Ti3Co2PdGe3 in Amm2
functional: SevenNet-0 (machine-learned potential)
polycrystalline shear wave velocity: 2.291 km/s
ΘD (elastic): 316.1 K

NbS₂, neutral Nb vacancy in a sheet, simulation box of 36 atoms
functional: PBEsol
DOS within ~0.4 eV of EF: 0.654 states/eV per atom

ordered BaHf₀.₅Zr₀.₅O₃ in P4/mmm, no. 123, vanadium incorporated on the Hf sublattice, sublattice concentration 1/4
functional: PBEsol
calculated maximum gap around the Fermi energy: 1.714 eV
calculated HOMO-LUMO gap: 0.252 eV

Ga₂AlAs₃, film, in (11-20) orientation,, ≈8-Å-thick layer, film plane {110} in the underlying cubic frame
functional: PBEsol
E_vac − E_CBM: 4.15 eV

Bi₂S₃ in R-3m, no. 166, free-standing 2D crystal, 3L
functional: r²SCAN+rVV10
ionisation energy: 6.33 eV

Hf3TiC4 in R-3m
functional: LDA
DOS within ~0.2 eV of EF: 0.147 states/eV per atom

YScB₄ in Pmmm, no. 47
functional: MACE-MPA-0 (machine-learned potential)
energy relative to the composition-weighted average of ScB₂ and YB₂ in their P6/mmm forms: 36.38 meV per atom

ε-TaN in P-62m, no. 189
functional: PET-MAD-S 1.6 (machine-learned potential)
formation energy per atom: -1.30 eV per atom
expt.: TaN (phase not stated): formation enthalpy -58.2 kcal/mol (298 K)

Mg₂CdO₃ in I4/mmm, no. 139, (110)-oriented surface, 6.7 Å thick film
functional: PBE0@PBE
E_vac − E_CBM: 2.55 eV

Au₂AgPd in P-6m2, no. 187, (11-20)-oriented surface, 7.2 Å thick film
functional: PBE
calculated band-gap energy: 0.00 eV

ordered SnS₀.₄Se₀.₆ in C2/m, no. 12, Sb incorporated on the S sublattice, sublattice concentration 1/6
functional: PBE
energy of substitution: 1.27 eV

Ga3Al5Sb8 in Cm, neutral Al-on-Sb antisite (site 6 of 6), 32-atom cell, from the pure elements
functional: r2SCAN
remark: doubtful
formation enthalpy: 1.92 eV

HfTe₂, neutral Te vacancy in a sheet, simulation box of 36 atoms
functional: LDA
calculated HOMO-LUMO gap: 0.000 eV

TaNbO₅ in P2₁/m, no. 11, neutral Nb self-interstitial, simulation box of 28 atoms
functional: PBE
maximum host-atom displacement Δr_max: 0.829 Å

δ′-NbN in P63/mmc, (10-10) surface, 10.2 Å film
functional: PBEsol
avg. NN distance rNN: 2.152 Å
extent of the slab's atomic coordinates along the surface normal: 9.015 Å
shortest interatomic contact: 2.118 Å

ordered In₀.₇₅Ga₀.₂₅P in P-43m, no. 215, Zn incorporated on the Ga sublattice, sublattice concentration 1/4
functional: r2SCAN
unit cell dimension a: 5.787 Å
mean dopant–neighbour distance over the 4 closest atoms: 2.394 Å
change in average atomic volume: -0.181 %